Computed values

[HSE] interstitial-type O defect near the boundary of non-crystalline ZrO2 on non-crystalline Al2O3, host: amorphous Al2O3, depth from interface 1: 1.5 Å, coordination at charge +2: 1 Al + 3 Zr, at charge -2: 3 Al + 1 Zr (remark: one site in one model; the defect moves or rebonds away from this site; its depth differs with its charge): net spin magnetic moment in charge state +1 = 1 Bohr magnetons, shortest bond distance from the O atom, to a neighbouring Al, charge state +1 = 1.866 Å, Q(O) from IAO analysis, charge state +1 = -0.82 e, highest Hirshfeld atomic spin density, on O, q = +1 = 0.72 Bohr magnetons
[HSE] near-interfacial V_Ge center in a SiO2-on-Ge(001) stack, Ge side of interface 1, 2.0 Å in, site bound to 4 Ge (remark: one site in one model): net spin magnetic moment in charge state -2 = 0.00 Bohr magnetons, shortest distance between Ge atoms on opposite sides of the vacancy, charge state -2 = 2.91 Å
[HSE] O vacancy near the interface of SiO2 on Si0.75Ge0.25(001) strained to Si, within a-SiO2, 0.4 Å beyond interface 1, first shell of 2 Si (remark: one site in one model): net spin magnetic moment in charge state +2 = 0.00 Bohr magnetons, shortest distance between Si atoms on opposite sides of the vacancy, charge state +2 = 4.26 Å
[HSE] Ni on Si's site near the interface of pseudomorphic Si0.75Ge0.25 on Si(001), Si side of interface 1, 1.9 Å in, site bound to 4 Si (remark: one site in one model): net spin magnetic moment in charge state -2 = 2 Bohr magnetons, shortest bond distance from the Ni atom, to a neighbouring Si, charge state -2 = 2.240 Å, Q(Ni) from IAO analysis, charge state -2 = 0.57 e, highest Hirshfeld atomic spin density, on Ni, q = -2 = 1.04 Bohr magnetons
[HSE] a Ge vacancy near the interface of GeO2 on Ge(001), 0.9 Å into the Ge from interface 1, at a site bonded to 2 Ge + 2 O (remark: one site in one model): net spin magnetic moment in charge state -3 = 1 Bohr magnetons, shortest O-Ge distance across the vacancy in charge state -3 = 1.82 Å, highest Hirshfeld atomic spin density, on Ge, q = -3 = 0.16 Bohr magnetons
[HSE] trivalent silicon center (three Si-Si back bonds) plus added hydrogen near the (001) Si/HfSiO4 boundary, distance from interface 2 0.6 Å, within Si, underside (001) face adjoining HfSiO4 (remark: one site in one model): net spin magnetic moment in charge state 0 = 0.00 Bohr magnetons
[HSE] V_O+NH near the interface of amorphous Al2O3 on amorphous InGaZnO4, 1.5 Å into the a-InGaZnO4 from interface 1 (remark: one site in one model; the passivant doesn't stay bonded at the defect): net spin magnetic moment in charge state +6 = 0.00 Bohr magnetons
[HSE] C on Si's site near the interface of nitrided SiO2 on the polar faces of 4H-SiC, 3.2 Å into the 4H-SiC from interface 1, the Si face, (0001), of 4H-SiC against nitrided SiO2, at a site bonded to 4 C (remark: one site in one model): net spin magnetic moment in charge state 0 = 0.00 Bohr magnetons, minimum bond length at the C atom (C–C bond), charge state 0 = 1.647 Å, Q(C) from IAO analysis, charge state 0 = 0.10 e
[r²SCAN] added Ti atom in a-Si2N2O, q = +1, ensemble mean over amorphous models, lowest-energy site in each (remark: a learned potential made the glass; the guest binds to a flaw of the glass in some cells): total spin moment M_tot = 1 Bohr magnetons
[HSE] vacancy on the Ge site near the interface of HfO2/SiO2 on Si0.75Ge0.25(001) pseudomorphic to Si, 7.3 Å deep in Si0.75Ge0.25, measured from interface 4 (lower (001) face of Si0.75Ge0.25 against SiO2), 1 Ge + 3 Si neighbours (remark: one site in one model): net spin magnetic moment in charge state +1 = 1 Bohr magnetons, shortest Si-Ge distance across the vacancy in charge state +1 = 2.98 Å, highest Hirshfeld atomic spin density, on Si, q = +1 = 0.46 Bohr magnetons
[HSE] As_Al near the Al2O3/cation-terminated In0.5Ga0.5As(001) interface, 1.5 Å into the amorphous Al2O3 from interface 1, the upper cation-terminated (001) face of In0.5Ga0.5As against Al2O3, at a site bonded to 4 O (remark: one site in one model): net spin magnetic moment in charge state 0 = 0.00 Bohr magnetons, shortest bond distance from the As atom, to a neighbouring O, charge state 0 = 1.732 Å, Q(As) from IAO analysis, charge state 0 = 1.34 e
[HSE] interstitial H atom near the interface of a SiO2 layer on Si(111), within amorphous SiO2, 5.2 Å off interface 1, attached to 1 H in charge state q = +1, to 1 H in charge state q = -1 (remark: one site in one model; its rebonding leaves an atom further out short of a bond; the defect moves or rebonds away from this site): net spin magnetic moment in charge state +1 = 0.00 Bohr magnetons, minimum bond length at the H atom (H–H bond), charge state +1 = 0.743 Å, Q(H) from IAO analysis, charge state +1 = 0.01 e
[HSE06+D3(BJ)] Hf_Mo near the amorphous HfO2/MoS2 monolayer heterointerface, z = 3.0 Å into the ML MoS2 from interface 2, site with 6 S nearest neighbours (remark: one site in one model): net spin magnetic moment in charge state -1 = 1 Bohr magnetons, shortest bond distance from the Hf atom, to a neighbouring S, charge state -1 = 2.478 Å, Q(Hf) from IAO analysis, charge state -1 = 0.37 e, highest Hirshfeld atomic spin density, on Mo, q = -1 = 0.20 Bohr magnetons
[HSE] interstitial-type In defect near the boundary of non-crystalline HfO2 on non-crystalline In3GaZn2O8, interface 1, depth 0.7 Å (a-In3GaZn2O8), coordinated by 5 O at charge +3 and by 1 Hf, 3 O, 1 Zn at charge +1 (remark: one site in one model): net spin magnetic moment in charge state +1 = 0.00 Bohr magnetons, shortest bond distance from the In atom, to a neighbouring O, charge state +1 = 2.108 Å, Q(In) from IAO analysis, charge state +1 = 0.47 e
[HSE] near-interface H interstitial at Al2O3 on Al0.25Ga0.75N(0001), Al2O3 on N-face Al0.25Ga0.75N(000-1), interface 2, 0.9 Å deep in the Al0.25Ga0.75N, 1 N neighbours for q = +1, 2 Al for q = -1 (remark: one site in one model; its depth differs with its charge): net spin magnetic moment in charge state -1 = 0.00 Bohr magnetons, shortest bond distance from the H atom, to a neighbouring Al, charge state -1 = 1.767 Å, Q(H) from IAO analysis, charge state -1 = -0.29 e
[HSE] N on O's site near the interface of amorphous Al2O3 on amorphous InGaZn4O7, 0.3 Å into the amorphous Al2O3 from interface 1, at a site bonded to 1 Al + 1 Ga + 2 Zn (remark: one site in one model): net spin magnetic moment in charge state +3 = 2 Bohr magnetons, shortest bond distance from the N atom, to a neighbouring O, charge state +3 = 1.236 Å, Q(N) from IAO analysis, charge state +3 = -0.12 e, highest Hirshfeld atomic spin density, on N, q = +3 = 1.05 Bohr magnetons
[HSE] interstitial-type H defect near the boundary of non-crystalline La2O3 on non-crystalline SiO2, at a depth of 3.1 Å in amorphous La2O3 from interface 1, bonded to 1 La + 1 O for q = +1 and to 3 La for q = -1 (remark: one site in one model): net spin magnetic moment in charge state -1 = 0.00 Bohr magnetons, shortest bond distance from the H atom, to a neighbouring La, charge state -1 = 2.374 Å, Q(H) from IAO analysis, charge state -1 = -0.29 e
[HSE] O interstitial near SiO2 on both polar faces of GaN, 6.2 Å into the amorphous SiO2 from interface 1, the Ga face, (0001), of GaN against SiO2, bonded to 1 O + 1 Si at charge +1, bonded to 1 Ga + 1 Si at charge -2 (remark: one site in one model; its depth differs with its charge): net spin magnetic moment in charge state +1 = 1 Bohr magnetons, minimum bond length at the O atom (O–O bond), charge state +1 = 1.289 Å, Q(O) from IAO analysis, charge state +1 = -0.18 e, highest Hirshfeld atomic spin density, on O, q = +1 = 0.48 Bohr magnetons
[HSE06+D3(BJ)] Se vacancy decorated with Cl near the amorphous HfO2/monolayer WSe2 interface, 1.6 Å inside the WSe2 monolayer, measured from interface 1 (remark: one site in one model; its depth differs with its charge): net spin magnetic moment in charge state -3 = 0.00 Bohr magnetons, shortest bond distance from the Cl atom, to a neighbouring Hf, charge state -3 = 2.372 Å, Q(Cl) from IAO analysis, charge state -3 = -0.40 e
[HSE] complex of one nitrogen vacancy and 2 hydrogen atoms near the interface of Si3N4 on the polar surfaces of GaN, 5.1 Å deep in a-Si3N4 on Ga-face GaN (0001), interface 1 (remark: one site in one model; the passivant doesn't stay bonded at the defect): net spin magnetic moment in charge state +3 = 0.00 Bohr magnetons
[HSE] Al on Si's site near the interface of SiO2 on Si3N4, 1.1 Å into the amorphous SiO2 from interface 2, at a site bonded to 1 N + 3 O (remark: one site in one model): net spin magnetic moment in charge state -1 = 0.00 Bohr magnetons, shortest bond distance from the Al atom, to a neighbouring O, charge state -1 = 1.736 Å, Q(Al) from IAO analysis, charge state -1 = 1.31 e
[HSE] B atom on the Ge dangling-bond site, back-bonded to two Ge and one O, near the HfO2/Ge(001) interface, distance from interface 2 0.3 Å, within Ge, underside (001) face adjoining HfO2 (remark: one site in one model): net spin magnetic moment in charge state -1 = 1 Bohr magnetons, shortest bond distance from the B atom, to a neighbouring Ge, charge state -1 = 2.039 Å, Q(B) from IAO analysis, charge state -1 = -0.17 e, highest Hirshfeld atomic spin density, on B, q = -1 = 0.62 Bohr magnetons
[HSE] interstitial H near the interface of HfO2 on Ga-terminated GaAs(001), 2.5 Å into the GaAs from interface 2, the lower cation-terminated (001) face of GaAs against HfO2, bonded to 1 As at charge +1, bonded to 1 Ga at charge -1 (remark: one site in one model; its depth differs with its charge): net spin magnetic moment in charge state -1 = 0.00 Bohr magnetons, shortest bond distance from the H atom, to a neighbouring Ga, charge state -1 = 1.664 Å, Q(H) from IAO analysis, charge state -1 = -0.19 e
[HSE] interstitial O near the interface of Hf0.5Zr0.5O2/SiO2 on Si(001), 1.5 Å into the amorphous SiO2 from interface 3, the second interface of SiO2 with Hf0.5Zr0.5O2, bonded to 1 O + 1 Si at charge 0, bonded to 2 Si at charge -2 (remark: one site in one model): net spin magnetic moment in charge state -2 = 0.00 Bohr magnetons, shortest bond distance from the O atom, to a neighbouring Si, charge state -2 = 1.606 Å, Q(O) from IAO analysis, charge state -2 = -0.91 e